Calculated properties

Compound & Case & Theory & Remark & Result \\
\hline
a rearranged form of fluorinated monoclinic HfO2(-111), with F, after replacing 3.1 O per nm² by 2 F each & 1.31 nm² cell & r2SCAN+rVV10 & a rebuilt layer, which a real surface needn't reach & mean net atomic charge (Bader) before modification, surface Hf that gains 1 added F neighbors 2.79 e; mean Bader charge of surface Hf bonded to 1 added F, after modification 2.82 e; average length of intact back bonds to F and O before modification, for surface Hf that bonds to 1 added F 2.146 Å; average intact back-bond distance to F and O on the modified surface, for surface Hf coordinated by 1 added F 2.141 Å \\
hydroxylated low-quartz SiO₂(0001) with 9.7 × 10^14 cm⁻² geminal silanols, after adsorbing 4.2 × 10^14 cm⁻² HF & cell area 1.44 nm² & r2SCAN+rVV10 & a rebuilt layer, which a real surface needn't reach & ⟨q_Bader⟩ before modification, lifted surface O bonded to 1 added H -1.49 e; mean Bader charge after the modification, lifted surface O bonded to 1 H of the added atoms -1.22 e \\